Calculated properties

formula & case & functional & remark & monolayer thickness (from the uncoated surface's top atom to the molecules', not counting H) [Å] \\
\hline
clean Cu₂O(111) surface & ordered monolayer of the carboxylic acid C11H5F17O2 (R-COOH → RCOO* + H*, R = 1H,1H,2H,2H-perfluorodecyl, H* on a surface anion), coverage 3.23 molecules nm⁻², 1 per surface cell & rev-vdW-DF2 & this kind of calculation missed its lab check; a non-stoichiometric surface may be more stable; includes a rearrangement of the surface & 13.6 \\
bare W(110) substrate & ordered monolayer of the thiol C11H22S (R-SH → RS* + ½ H2, R = undec-10-enyl), coverage 4.72 molecules nm⁻², 1 per surface cell & rev-vdW-DF2 & this kind of calculation missed its lab check & 13.6 \\
hydroxylated α-quartz SiO₂(0001) (9.7 geminal silanols/nm²) & ordered monolayer of the silanetriol C10H7F17O3Si (O-H* + R-Si(OH)3 → O-Si(OH)2R* + H2O, R = 1H,1H,2H,2H-perfluorodecyl), coverage 3.25 molecules nm⁻², 2 per surface cell & rev-vdW-DF2 & this kind of calculation missed its lab check; the silanes aren't cross-linked & 13.0 \\
bare Cu(111) & ordered monolayer of C6H6O (R-OH → RO* + ½ H2, R = phenyl), 3.64 molecules per nm², 1 per cell & rev-vdW-DF2 & this kind of calculation missed its lab check & 4.7 \\
bare Au(111) substrate & ordered monolayer of the thiol C2H6S (R-SH → RS* + ½ H2, R = ethyl), coverage 4.58 molecules nm⁻², 1 per surface cell & rev-vdW-DF2 & this kind of calculation missed its lab check; without the metal adatoms that real thiolates bind; without the herringbone reconstruction & 4.0 \\
bare (101) surface of anatase TiO₂ & ordered monolayer of the phosphonic acid C18H39O3P (R-PO(OH)2 → RPO3H* + H*, R = octadecyl, H* on a surface anion), coverage 5.17 molecules nm⁻², 2 per surface cell & rev-vdW-DF2 & this kind of calculation missed its lab check; protons moved, so the layer isn't quite the equation's product & 23.4 \\
(2×1) phase of H on Ge(100) with all dimers doubly occupied (one H per dimer atom) & ordered monolayer of the alkene C13H26 (Ge-H* + R-CH=CH2 → Ge-CH2CH2R*, R = undecyl), coverage 3.13 molecules nm⁻², 1 per surface cell & rev-vdW-DF2 & this kind of calculation missed its lab check & 10.3 \\
bare Co(0001) substrate & ordered monolayer of the thiol C11H24S (R-SH → RS* + ½ H2, R = undecyl), coverage 4.76 molecules nm⁻², 1 per surface cell & rev-vdW-DF2 & this kind of calculation missed its lab check & 13.5 \\